Crystal; Case; Functional; Remark; Result
water-induced Si–C bond rupture in a low-κ organosilicate modeled as a Si(OH)3-CH3 cluster in aqueous solution; no extra explicit H2O, [etchant] = 1 M, direct route, no adduct; PBE0-D3(BJ)/SMD//B3LYP-D4; this method missed its lab check; "ΔG of the reactant complex vs. separated reactants (25 °C) 6.7 kJ/mol; free energy of the activated complex relative to the isolated reactants, Si-O bond forming as the Si-C bond breaks with H transfer, 25 °C 202.5 kJ/mol; relative free energy of the product complex (PC) at 25 °C, with the sum of the isolated reactants set to zero -72.0 kJ/mol"
wet-chemical oxidation by aqueous H2SO5 of the Si-Si bond of Si(OH)F-Si on a Si(100)-like edge of a 10-atom Si cage cluster passivated with H; 3 extra explicit H2O, preassociated etchant at 1 mol/L, multistep oxidation; ωB97M-V/SMD//B3LYP-D4; this method missed its lab check; "ΔG of the reactant complex vs. separated reactants (25 °C) 17.3 kJ/mol; first transition-state free energy with respect to infinitely separated reactants (silicon–oxygen bond formation and hydrogen transfer, 25 °C) 61.0 kJ/mol; ΔG_IM relative to the sum of the isolated reactants (adduct intermediate, T = 25 °C) 56.6 kJ/mol; free energy of the second transition state (Si–O bond forming, Si–Si and O–O bonds breaking, hydrogen transfer) with respect to the isolated reactants at 25 °C 70.2 kJ/mol; relative free energy of the product complex (PC) at 25 °C, with the sum of the isolated reactants set to zero -511.0 kJ/mol"
reaction in water of the OH⁻ anion with the silicon nitride model compound SiF3-NHSiH3 to break the Si–N bond; microsolvated by 4 extra waters, 1 mol/L etchant, associative route; PBE0-D3(BJ)/SMD//B3LYP-D4; this method missed its lab check; "ΔG of the reactant complex vs. separated reactants (25 °C) 5.1 kJ/mol; relative Gibbs energy of intermediate 1 (adduct, 25 °C, separated reactants = 0) -67.4 kJ/mol; Gibbs energy ΔG of transition state 2 (transfer of hydrogen) relative to the infinitely separated reactants at 25 °C -17.3 kJ/mol; Gibbs free energy change from the separated reactants to the second intermediate, an adduct, at 25 °C -23.3 kJ/mol; relative free energy ΔG of the adduct INT3 at 25 °C with the separated reactants as reference -31.8 kJ/mol; relative free energy of the product complex (PC) at 25 °C, with the sum of the isolated reactants set to zero -88.4 kJ/mol"
aqueous-phase H2O2/NH3 oxidation of the Si–Si bond in a SiH(SiH3)F-SiH3 cluster representing silicon; 3 extra explicit H2O, preassociated etchant at 1 mol/L, multistep oxidation; ωB97M-V/C-PCM//B3LYP-D4; this method missed its lab check; "ΔG of the reactant complex vs. separated reactants (25 °C) 20.1 kJ/mol; ΔG_IM relative to the sum of the isolated reactants (adduct intermediate, T = 25 °C) 7.8 kJ/mol; relative Gibbs energy of TS2 at 25 °C (forming Si–O, breaking Si–Si and O–O, 2 H transfers, separated reactants = 0) 41.7 kJ/mol; relative free energy of the product complex (PC) at 25 °C, with the sum of the isolated reactants set to zero -516.4 kJ/mol"
Ge–O bond breaking by HCl(aq) in the oxide of SiGe modeled as a Ge(OH)F2-OSiH3 cluster; associative route in 1 M pre-associated etchant with 3 extra explicit solvent waters; LC-ωPBE-D3(BJ)/SMD//B3LYP-D4; this method missed its lab check; "ΔG of the reactant complex vs. separated reactants (25 °C) 23.4 kJ/mol; activation free energy from the separated reactants to the first transition state (Ge–Cl bond formation) at 25 °C 26.6 kJ/mol; relative Gibbs energy of intermediate 1 (adduct, 25 °C, separated reactants = 0) -6.5 kJ/mol; G_rel of the second TS (H transfer and Ge–O bond formation, 25 °C, zero at the isolated reactants) 10.8 kJ/mol; Gibbs free energy change from the separated reactants to the second intermediate, an adduct, at 25 °C -15.5 kJ/mol; Gibbs free energy change at 25 °C from the separated reactants to the third transition state (2 H transfers) 9.0 kJ/mol"
oxidation of the Ge-H bond of GeH(SiH3)2-H (SiGe cluster model) by H2O2(aq) with NH3(aq); 1 mol dm⁻³ preassociated etchant, 3 further water molecules treated explicitly, oxidation in one elementary step; ωB97M-V/C-PCM//B3LYP-D4; this method missed its lab check; "ΔG of the reactant complex vs. separated reactants (25 °C) 42.1 kJ/mol; relative free energy of the product complex (PC) at 25 °C, with the sum of the isolated reactants set to zero -319.6 kJ/mol"
Ge-Ge bond of Ge(GeH3)3-GeH3, a cluster model of Ge, cleaved in water by acid hydrolysis with H3O⁺; 3 more waters included explicitly, 1 mol dm⁻³ etchant, proceeds directly with no adduct; ωB97M-V/SMD//B3LYP-D4; this method missed its lab check; "ΔG of the reactant complex vs. separated reactants (25 °C) 32.1 kJ/mol; transition-state free energy relative to infinitely separated reactants at 25 °C (Ge–O bond forms as Ge–Ge bond breaks, with 2 H transfers) 193.5 kJ/mol; relative free energy of the product complex (PC) at 25 °C, with the sum of the isolated reactants set to zero 54.3 kJ/mol"
scission of the Si–O bond of Si(C6H5)(OH)2-OSiH3, a cluster model of a low-κ film or a silane monolayer, by HF together with H3O⁺ in water; associative route in 1 M pre-associated etchant with 3 extra explicit solvent waters; ωB97M-V/C-PCM//B3LYP-D4; this method missed its lab check; "ΔG of the reactant complex vs. separated reactants (25 °C) 19.9 kJ/mol; ΔG‡(TS1) relative to separated reactants (Si–F formation + 2 H transfers, 25 °C) 63.8 kJ/mol; relative Gibbs energy of intermediate 1 (adduct, 25 °C, separated reactants = 0) 21.7 kJ/mol; Gibbs energy ΔG of transition state 2 (transfer of hydrogen) relative to the infinitely separated reactants at 25 °C 43.0 kJ/mol; Gibbs free energy change from the separated reactants to the second intermediate, an adduct, at 25 °C 28.6 kJ/mol; Gibbs free energy of TS3 (H transfer) relative to the separated reactants at 25 °C 37.9 kJ/mol"
Si-Si bond rupture of Si(OH)F-Si under attack by OH⁻ (with N(CH3)4⁺) in aqueous solution, on an edge of a ten-atom cage of silicon with H caps, as on a (100) face (cluster model); associative route in 1 M pre-associated etchant with 3 extra explicit solvent waters; ωB97M-V/C-PCM//B3LYP-D4; this method missed its lab check; "ΔG of the reactant complex vs. separated reactants (25 °C) -35.9 kJ/mol; ΔG‡(TS1) relative to separated reactants (Si–O formation + 2 H transfers, 25 °C) 15.2 kJ/mol; relative Gibbs energy of intermediate 1 (adduct, 25 °C, separated reactants = 0) -35.7 kJ/mol; ΔG‡ of TS2 (Si–Si scission, 25 °C) measured from the separated reactants -40.4 kJ/mol; second-intermediate free energy referenced to the free reactants (bond broken, entering group bonded to the centre, 25 °C) -70.3 kJ/mol; Gibbs free energy of TS3 (H transfer) relative to the separated reactants at 25 °C -46.3 kJ/mol"
H3PO4-mediated splitting of the Ga–O bond in the Ga(OH)2(H2O)-OSi(OH)3 cluster model of gallium silicate in aqueous media; 1 M etchant, 3 more waters treated explicitly, bond from the metal to the incoming group forms first; LC-ωPBE-D3(BJ)/SMD//B3LYP-D4; "this method missed its lab check; includes the metal's uptake of water; the metal may hold too few waters; forms with a further bridge, which can be much lower, were left out"; "ΔG of the reactant complex vs. separated reactants (25 °C) -21.6 kJ/mol; ΔG of the first intermediate (bond unbroken, new non-aqua ligand on the metal) vs. separated reactants at 25 °C 3.1 kJ/mol; Gibbs energy ΔG of transition state 2 (transfer of hydrogen) relative to the infinitely separated reactants at 25 °C 1.8 kJ/mol; relative Gibbs energy ΔG of INT2 (bond uncleaved, incoming non-water group bound to the metal, 25 °C, separated reactants as zero) -35.0 kJ/mol; Gibbs energy ΔG at 25 °C of the third intermediate referenced to the separated reactants (uncleaved bond, new ligand other than water at the metal centre) -18.3 kJ/mol; ΔG‡ of TS4 (Ga–O bond scission) measured from the separated reactants at 25 °C -9.6 kJ/mol"
the aqueous cleavage of the Ge-Ge bond of GeH2(GeH3)-GeH3 (a cluster model of germanium) by water; 1 further explicit water, in pure water, direct path with no adduct; PBE0-D3(BJ)/SMD//B3LYP-D4; this method missed its lab check; "ΔG of the reactant complex vs. separated reactants (25 °C) 17.4 kJ/mol; free-energy level of the transition state relative to the separated reactants, Ge-O bond making with Ge-Ge scission and H transfer, 25 °C 186.7 kJ/mol; relative free energy of the product complex (PC) at 25 °C, with the sum of the isolated reactants set to zero 46.5 kJ/mol"
aqueous cleavage of the Si-H bond of Si(OH)-H on an edge of a ten-atom cage cut from silicon and capped with H, as on a (100) face (a cluster model of silicon) by acid hydrolysis with H3O⁺; 3 more waters included explicitly, 1 mol dm⁻³ etchant, proceeds directly with no adduct; PBE0-D3(BJ)/SMD//B3LYP-D4; "this method missed its lab check; probably too high, as the hydronium must stay beside the bond"; "ΔG of the reactant complex vs. separated reactants (25 °C) 19.4 kJ/mol; ΔG(separated reactants → TS) at 25 °C for Si–H rupture accompanied by Si–O formation and H transfer 111.6 kJ/mol; relative free energy of the product complex (PC) at 25 °C, with the sum of the isolated reactants set to zero -34.0 kJ/mol"
the aqueous cleavage of the Ge-H bond of GeH2(SiH3)-H (a cluster model of SiGe) by water (helped by H3PO4); 3 further explicit waters, etchant at 1 mol/L, direct path with no adduct; PBE0-D3(BJ)/SMD//B3LYP-D4; this method missed its lab check; "ΔG of the reactant complex vs. separated reactants (25 °C) 25.2 kJ/mol; ΔG(separated reactants → TS) at 25 °C for Ge–H rupture accompanied by Ge–O formation and 2 H transfers 148.6 kJ/mol; relative free energy of the product complex (PC) at 25 °C, with the sum of the isolated reactants set to zero 34.9 kJ/mol"
the aqueous cleavage of the In-P bond of In(OH)2(H2O)-PH2 (a cluster model of InP) by HF; 2 further explicit waters, etchant at 1 mol/L, a path on which the metal first binds the new group; LC-ωPBE-D3(BJ)/SMD//B3LYP-D4; "this method missed its lab check; includes the metal's uptake of water; the metal may hold too few waters"; "ΔG of the reactant complex vs. separated reactants (25 °C) -14.0 kJ/mol; free energy of activation for step 1 (hydrogen transfer) relative to the separate reactants at 25 °C 51.5 kJ/mol; Gibbs free energy of Int-1 referenced to reactants at infinite separation, bond whole, no new group besides water on the metal, T = 25 °C 15.2 kJ/mol; free energy of the second transition state with respect to the isolated reactants, In–F bond making and In–O bond breaking, 25 °C 41.7 kJ/mol; relative Gibbs energy ΔG of INT2 (bond uncleaved, incoming non-water group bound to the metal, 25 °C, separated reactants as zero) 1.3 kJ/mol; ΔG‡ for In-P bond cleavage via TS3 measured from the separated reactants at 25 °C 9.8 kJ/mol"
aqueous oxidation of the Si-Si bond of SiF3-SiH2BH3⁻ (a cluster model of boron-doped silicon) by H2O2; with 3 extra water molecules treated explicitly, 1 mol L⁻¹ etchant, oxidation via a multistep mechanism; PBE0-D3(BJ)/SMD//B3LYP-D4; this method missed its lab check; "ΔG of the reactant complex vs. separated reactants (25 °C) 28.6 kJ/mol; ΔG_IM relative to the sum of the isolated reactants (adduct intermediate, T = 25 °C) 57.2 kJ/mol; free energy of the second transition state (Si–O bond forming, Si–Si and O–O bonds breaking, hydrogen transfer) with respect to the isolated reactants at 25 °C 74.1 kJ/mol; relative free energy of the product complex (PC) at 25 °C, with the sum of the isolated reactants set to zero -474.9 kJ/mol"
oxidation of the Si-Ge bond of Si(GeH3)3-GeH3, a molecular model of SiGe, by CH₃C(O)OOH with HF in aqueous solution; 1 mol dm⁻³ preassociated etchant, 3 further water molecules treated explicitly, oxidation in one elementary step; ωB97M-V/C-PCM//B3LYP-D4; this method missed its lab check; "ΔG of the reactant complex vs. separated reactants (25 °C) 47.7 kJ/mol; Gibbs energy barrier ΔG‡ from separated reactants, new Si-O and Ge-O bonds, cleaved Si-Ge and O-O bonds and 3 H transfers, 25 °C 129.3 kJ/mol; relative free energy of the product complex (PC) at 25 °C, with the sum of the isolated reactants set to zero -374.6 kJ/mol"
aqueous cleavage of the Si-P bond of Si(OH)3-PH2 (a cluster model of phosphorus-doped silicon) by F⁻; microsolvated by 3 extra waters, 1 mol/L etchant, associative route; LC-ωPBE-D3(BJ)/SMD//B3LYP-D4; this method missed its lab check; "ΔG of the reactant complex vs. separated reactants (25 °C) 15.1 kJ/mol; activation free energy from the separated reactants to the first transition state (Si–F bond formation) at 25 °C 42.1 kJ/mol; relative Gibbs energy of intermediate 1 (adduct, 25 °C, separated reactants = 0) 33.1 kJ/mol; free energy of the second transition state (Si–P bond breaking) relative to the isolated reactants at 25 °C 48.2 kJ/mol; second-intermediate free energy referenced to the free reactants (bond broken, entering group bonded to the centre, 25 °C) 23.1 kJ/mol; Gibbs free energy of TS3 (H transfer) relative to the separated reactants at 25 °C 27.0 kJ/mol"
Si–N bond cleavage in Si(NH2)2(OH)-NH2 (a silicon nitride cluster model) by HF2⁻ with NH4⁺ in aqueous solution; associative route in 1 M pre-associated etchant with 3 extra explicit solvent waters; ωB97M-V/C-PCM//B3LYP-D4; this method missed its lab check; "ΔG of the reactant complex vs. separated reactants (25 °C) 4.1 kJ/mol; activation free energy from the separated reactants to the first transition state (Si–F bond formation) at 25 °C 26.9 kJ/mol; ΔG_IM relative to the sum of the isolated reactants (adduct intermediate, T = 25 °C) -26.0 kJ/mol; free energy of the second transition state (Si–N bond breaking) relative to the isolated reactants at 25 °C -18.7 kJ/mol; relative free energy of the product complex (PC) at 25 °C, with the sum of the isolated reactants set to zero -97.4 kJ/mol"
wet-etch step in which HF in water breaks the Si-O bond of the SiO2 cluster model SiF3-OSi(OH)3; microsolvated by 4 extra waters, 1 mol/L etchant, associative route; LC-ωPBE-D3(BJ)/SMD//B3LYP-D4; this method missed its lab check; "ΔG of the reactant complex vs. separated reactants (25 °C) 16.3 kJ/mol; first transition-state free energy with respect to infinitely separated reactants (silicon–fluorine bond formation and hydrogen transfer, 25 °C) 27.2 kJ/mol; relative Gibbs energy of intermediate 1 (adduct, 25 °C, separated reactants = 0) -9.9 kJ/mol; ΔG of TS2 vs. separated reactants (Si–O formation, 25 °C) 18.2 kJ/mol; Gibbs free energy change from the separated reactants to the second intermediate, an adduct, at 25 °C 4.1 kJ/mol; relative free energy ΔG of the adduct INT3 at 25 °C with the separated reactants as reference -6.8 kJ/mol"
aqueous cleavage of the Si-Si bond of SiH2-Si on an edge of a ten-atom silicon cage capped with H, as on a (100) face (a cluster model of silicon), by water (helped by H3PO4); 3 more waters included explicitly, 1 mol dm⁻³ etchant, proceeds directly with no adduct; ωB97M-V/C-PCM//B3LYP-D4; this method missed its lab check; "ΔG of the reactant complex vs. separated reactants (25 °C) 45.1 kJ/mol; free energy of transition state TS1 above the separated reactants, Si-O formation, Si-Si breaking and transfer of 2 H, 25 °C 146.3 kJ/mol; ΔG(INT) relative to isolated reactants (bond cleaved, new group on central atom, T = 25 °C) 123.9 kJ/mol; Gibbs free energy of TS2 (2 H transfers) relative to the separated reactants at 25 °C 134.8 kJ/mol; relative free energy of the product complex (PC) at 25 °C, with the sum of the isolated reactants set to zero -10.3 kJ/mol"
aqueous oxidation of the Ge-Ge bond of Ge(OGeH3)3-GeH3 (a cluster model of germanium under its native oxide) by peracetic acid; with 3 extra water molecules treated explicitly, 1 mol L⁻¹ etchant, oxidation via a multistep mechanism; ωB97M-V/C-PCM//B3LYP-D4; this method missed its lab check; "ΔG of the reactant complex vs. separated reactants (25 °C) 41.4 kJ/mol; ΔG_IM relative to the sum of the isolated reactants (adduct intermediate, T = 25 °C) 40.5 kJ/mol; relative Gibbs energy of TS2 at 25 °C (forming Ge–O, breaking Ge–Ge and O–O, 2 H transfers, separated reactants = 0) 119.4 kJ/mol; relative free energy of the product complex (PC) at 25 °C, with the sum of the isolated reactants set to zero -332.8 kJ/mol"
hydrolysis of Si(OH)3–OSi(OSiH3)3 (a cluster mimicking SiO2) at the Si–O bond promoted by H3PO4(aq); microsolvated by 3 extra waters, 1 mol/L etchant, associative route; ωB97M-V/SMD//B3LYP-D4; this method missed its lab check; "ΔG of the reactant complex vs. separated reactants (25 °C) 13.3 kJ/mol; activation free energy from the separated reactants to the first transition state (Si–O bond formation) at 25 °C 65.0 kJ/mol; ΔG_IM relative to the sum of the isolated reactants (adduct intermediate, T = 25 °C) 53.3 kJ/mol; ΔG‡ of TS2 (Si–O scission with 2 H transfers, 25 °C) measured from the separated reactants 68.1 kJ/mol; relative free energy of the product complex (PC) at 25 °C, with the sum of the isolated reactants set to zero 31.3 kJ/mol"
aqueous-phase H2O2/HCl oxidation of the Si–Si bond in a Si(SiH3)3-SiH3 cluster representing silicon; 1 mol dm⁻³ preassociated etchant, 3 further water molecules treated explicitly, oxidation in one elementary step; PBE0-D3(BJ)/SMD//B3LYP-D4; this method missed its lab check; "ΔG of the reactant complex vs. separated reactants (25 °C) 29.4 kJ/mol; G_TS − G_reactants (separated reactants) for making 2 Si-O bonds, breaking Si-Si and O-O and transferring 2 H, at 25 °C 120.5 kJ/mol; relative free energy of the product complex (PC) at 25 °C, with the sum of the isolated reactants set to zero -420.4 kJ/mol"
aqueous cleavage of the Si-O bond of SiF-O at a corner of the prism Si6O9, on the edge between its two triangles, whose other corners bear H (a cluster model of SiO2) by OH⁻; microsolvated by 3 extra waters, 1 mol/L etchant, associative route; LC-ωPBE-D3(BJ)/SMD//B3LYP-D4; this method missed its lab check; "ΔG of the reactant complex vs. separated reactants (25 °C) 40.5 kJ/mol; first transition-state free energy with respect to infinitely separated reactants (silicon–oxygen bond formation and hydrogen transfer, 25 °C) 52.6 kJ/mol; ΔG_IM relative to the sum of the isolated reactants (adduct intermediate, T = 25 °C) -43.7 kJ/mol; free energy of the second transition state (Si–O bond breaking) relative to the isolated reactants at 25 °C 6.6 kJ/mol; relative free energy of the product complex (PC) at 25 °C, with the sum of the isolated reactants set to zero -38.3 kJ/mol"
the aqueous cleavage of the Ti-N bond of Ti(OOH)(OH)2-NHTi(OH)3 (a cluster model of titanium nitride in peroxide) by HO2⁻ (keeping its O-O bond); 3 further explicit waters, etchant at 1 mol/L, a path on which the metal first binds the new group; LC-ωPBE-D3(BJ)/SMD//B3LYP-D4; "this method missed its lab check; includes the metal's uptake of water; the metal may hold too few waters; forms with a further bridge, which can be much lower, were left out"; "ΔG of the reactant complex vs. separated reactants (25 °C) -47.0 kJ/mol; ΔG of the first intermediate (bond unbroken, new non-aqua ligand on the metal) vs. separated reactants at 25 °C -38.7 kJ/mol; Gibbs energy ΔG of transition state 2 (transfer of hydrogen) relative to the infinitely separated reactants at 25 °C -33.4 kJ/mol; relative Gibbs energy ΔG of INT2 (bond uncleaved, incoming non-water group bound to the metal, 25 °C, separated reactants as zero) -67.8 kJ/mol; Gibbs energy ΔG at 25 °C of the third intermediate referenced to the separated reactants (uncleaved bond, new ligand other than water at the metal centre) -55.4 kJ/mol; Gibbs free energy of TS3 (H transfer) relative to the separated reactants at 25 °C -55.9 kJ/mol"
NH3-assisted Si(OH)2F-NHSiH3 + H2O reaction (aqueous Si–N cleavage, silicon nitride cluster model); microsolvated by 3 extra waters, 1 mol/L etchant, associative route; r2SCAN-D4/SMD//B3LYP-D4; this method missed its lab check; "ΔG of the reactant complex vs. separated reactants (25 °C) -1.9 kJ/mol; first transition-state free energy with respect to infinitely separated reactants (silicon–oxygen bond formation and hydrogen transfer, 25 °C) 32.6 kJ/mol; relative Gibbs energy of intermediate 1 (adduct, 25 °C, separated reactants = 0) 7.3 kJ/mol; Gibbs energy ΔG of transition state 2 (transfer of hydrogen) relative to the infinitely separated reactants at 25 °C 13.9 kJ/mol; Gibbs free energy change from the separated reactants to the second intermediate, an adduct, at 25 °C 3.1 kJ/mol; ΔG‡ for Si-N bond cleavage via TS3 measured from the separated reactants at 25 °C 7.7 kJ/mol"
reaction of aqueous HF2⁻ and NH4⁺ with Si(OSiH3)2(SiH3)-H that breaks its Si-H bond (a cluster representing the native oxide on silicon); associative route in 1 M pre-associated etchant with 3 extra explicit solvent waters; ωB97M-V/SMD//B3LYP-D4; this method missed its lab check; "ΔG of the reactant complex vs. separated reactants (25 °C) 33.8 kJ/mol; activation free energy from the separated reactants to the first transition state (Si–F bond formation) at 25 °C 50.1 kJ/mol; ΔG_IM relative to the sum of the isolated reactants (adduct intermediate, T = 25 °C) 35.4 kJ/mol; Gibbs free energy of TS2 (Si–H bond cleavage with H transfer) relative to the separated reactants at 25 °C 62.3 kJ/mol; relative free energy of the product complex (PC) at 25 °C, with the sum of the isolated reactants set to zero -93.7 kJ/mol"
the aqueous cleavage of the Si-H bond of SiH(SiH3)2-H (a cluster model of silicon) by water; 6 further explicit waters, in pure water, associative path; ωB97M-V/C-PCM//B3LYP-D4; this method missed its lab check; "ΔG of the reactant complex vs. separated reactants (25 °C) 32.3 kJ/mol; ΔG_IM relative to the sum of the isolated reactants (adduct intermediate, T = 25 °C) 113.8 kJ/mol; ΔG(TS2) vs. separated reactants (Si-H breaks, 2 H transfers, 25 °C) 121.0 kJ/mol; relative free energy of the product complex (PC) at 25 °C, with the sum of the isolated reactants set to zero -24.8 kJ/mol"
aqueous cleavage of the Si-O bond of Si(C2H5)(CH3)2-OSiH3 (a cluster model of a silylated oxide or low-k film) by water (helped by H3PO4); 3 more waters included explicitly, 1 mol dm⁻³ etchant, proceeds directly with no adduct; ωB97M-V/SMD//B3LYP-D4; this method missed its lab check; "ΔG of the reactant complex vs. separated reactants (25 °C) 15.4 kJ/mol; free-energy barrier from the separated reactants for forming one Si–O bond and cleaving another Si–O bond with 2 hydrogen transfers at 25 °C 99.0 kJ/mol; relative free energy of the product complex (PC) at 25 °C, with the sum of the isolated reactants set to zero 31.1 kJ/mol"
Si-Ge bond-breaking step in wet etching of SiGe (modeled by the SiH2(GeH3)-GeH3 cluster) by liquid water; 1 additional explicit water molecule(s), neat water, direct mechanism without adduct; ωB97M-V/C-PCM//B3LYP-D4; this method missed its lab check; "ΔG of the reactant complex vs. separated reactants (25 °C) 32.4 kJ/mol; G(TS) − G(separated reactants) at 25 °C for forming Si-O, breaking Si-Ge and transferring H 143.4 kJ/mol; relative free energy of the product complex (PC) at 25 °C, with the sum of the isolated reactants set to zero -31.1 kJ/mol"
aqueous-phase oxidation by the HO2⁻ anion of the Si–H bond in SiGe modeled as a SiH(GeH3)(OH)–H cluster; with 3 extra water molecules treated explicitly, 1 mol L⁻¹ etchant, oxidation via a multistep mechanism; PBE0-D3(BJ)/SMD//B3LYP-D4; this method missed its lab check; "ΔG of the reactant complex vs. separated reactants (25 °C) -15.2 kJ/mol; activation free energy from the separated reactants to the first transition state (Si–O bond formation) at 25 °C 25.5 kJ/mol; ΔG_IM relative to the sum of the isolated reactants (adduct intermediate, T = 25 °C) -3.4 kJ/mol; ΔG‡ of TS2 for H transfer with O–H formation, Si–H cleavage and O–O cleavage at 25 °C, measured from the separated reactants 38.3 kJ/mol; relative free energy of the product complex (PC) at 25 °C, with the sum of the isolated reactants set to zero -444.5 kJ/mol"
W-O bond-breaking step in wet etching of WO3 (modeled by the WO2(OH)-OWO2OH cluster) by liquid water; no additional explicit H2O molecules, 1 mol/L etchant, hydrolytic route; ωB97M-V/C-PCM//B3LYP-D4; "this method missed its lab check; includes the metal's uptake of water; the metal may hold too few waters; forms with a further bridge, which can be much lower, were left out"; "ΔG of the reactant complex vs. separated reactants (25 °C) -9.3 kJ/mol; transition-state Gibbs energy with respect to the separated reactants (W–O scission, 25 °C) 20.4 kJ/mol; relative free energy of the product complex (PC) at 25 °C, with the sum of the isolated reactants set to zero 45.3 kJ/mol"